Simulation summary

U2O2Se [P-3m1] was studied in r²SCAN, where its nearest-neighbour bond length d(U–O) equals 2.33 Å and its nearest-neighbour bond length d(U–Se) equals 3.04 Å.
Ru2ZnSn [Fm-3m] was studied in r²SCAN, where its nearest-neighbour bond length d(Ru–Sn) equals 2.69 Å and its nearest-neighbour bond length d(Ru–Zn) equals 2.69 Å.
Al11Fe4 [P-1] was studied in r²SCAN, where its nearest-neighbour bond length d(Fe–Al) equals 2.33 Å.
yttrium digermanate (Y2Ge2O7) [P-1] was studied in r²SCAN, where its nearest-neighbour bond length d(Ge–O) equals 1.72 Å and its nearest-neighbour bond length d(Y–O) equals 2.17 Å.
Within r²SCAN, Fe3CrMo2 [R-3m] is found to have a closest Fe–Fe contact distance of 2.38 Å, a nearest-neighbour bond length d(Cr–Fe) of 2.40 Å and a nearest-neighbour bond length d(Mo–Cr) of 2.79 Å.
Ru3FeO6 [Cmmm] was studied in r2SCAN+U, where its nearest-neighbour bond length d(Ru–O) equals 1.92 Å and its nearest-neighbour bond length d(Fe–O) equals 2.15 Å.
Within r2SCAN+rVV10, NpTl2Cs3Br9 [P-3m1] is found to have a nearest-neighbour bond length d(Np–Br) of 2.76 Å, a nearest-neighbour bond length d(Tl–Br) of 3.01 Å and a nearest-neighbour bond length d(Cs–Br) of 3.73 Å.
AlY4Se2S [P2/m] was studied in r²SCAN, where its nearest-neighbour bond length d(Y–S) equals 2.83 Å, its nearest-neighbour bond length d(Y–Al) equals 2.86 Å and its nearest-neighbour bond length d(Y–Se) equals 2.89 Å.